At the r²SCAN+D3(BJ)-ATM level, a neutral sulfur antisite on the iridium site (SIr) in CuIrGeS4 (Imma, #74) (28-atom simulation cell) shows a computed widest gap near the Fermi level of 0.235 eV and a computed gap between filled and empty levels of 0.000 eV.

According to rVV10, Y2O2BrI (P4mm, #99) has a computed widest gap near the Fermi level of 3.274 eV and a computed gap between filled and empty levels of 3.274 eV.